Simulation summary

antifluorite Li5FeO4 by r2SCAN+U => Fe-site Vzz -5.31 ×10²¹ V/m², asymmetry parameter of the electric field gradient at Fe 0.37
monoclinic CsPaSe2Cl in P21/m by r2SCAN+rVV10 => Cs-site Vzz -6.53 ×10²¹ V/m², asymmetry parameter of the electric field gradient at Cs 0.69, magnitude of the Cs quadrupole coupling constant 0.541 MHz, highest nuclear quadrupole resonance frequency of cesium 0.110 MHz, Cl-site Vzz 3.19 ×10²¹ V/m², asymmetry parameter of the electric field gradient at Cl 0.61
stannite copper cadmium germanium sulfide by r2SCAN => Cu-site Vzz -0.50 ×10²¹ V/m², asymmetry parameter of the electric field gradient at Cu 0.00, magnitude of the Cu quadrupole coupling constant 2.66 MHz, highest nuclear quadrupole resonance frequency of copper 1.33 MHz, Cd-site Vzz 5.63 ×10²¹ V/m², asymmetry parameter of the electric field gradient at Cd 0.00
tetragonal ScFeCoP2 in I-4m2 by r2SCAN => Co-site Vzz -1.60 ×10²¹ V/m², asymmetry parameter of the electric field gradient at Co 0.00, magnitude of the Co quadrupole coupling constant 16.3 MHz, highest nuclear quadrupole resonance frequency of cobalt 3.49 MHz, P-site Vzz 4.25 ×10²¹ V/m², asymmetry parameter of the electric field gradient at P 0.29